First-principles data

ordered Cs$_{0.6}$Li$_{0.4}$F [Amm2] by r2SCAN meta-GGA → volume 21 A^3/atom
Cu2 K4 Sb3 Te8 [C2/m], ISPIN = 1 by r2SCAN meta-GGA → density ρ 4.94 g/cm³, cohesive energy of the solid 2.74 eV/atom, DOS at the Fermi level 0.231 per eV per atom
B2 YIn by r2SCAN meta-GGA → shear modulus G 23 GPa, E-modulus 61 GPa
Ni1 Ru1 Si2 Y1 [I$\bar{4}$m2] by r2SCAN meta-GGA → bulk modulus K 157 GPa
rhodium oxyhydroxide [Pnnm], ISPIN = 1 by r2SCAN meta-GGA → ΔE$_f$ -1.0 eV/atom
Al1 C4 N1 Si4 [R3m] by r2SCAN meta-GGA → electronic dielectric permittivity ε$_{el}$ (r2SCAN meta-GGA) 6.06
Au5 Ca1 Si1 [P4/mmm] by r2SCAN meta-GGA → ΔE$_f$ -0.3 eV/atom
Cl2 O2 Sr2 Zn1 [I4/mmm] by an optimally tuned hybrid (PBE-based, with a spin-orbit correction) → theoretical difference between the minimum direct gap and the fundamental gap with the optimally tuned hybrid functional 1.74 eV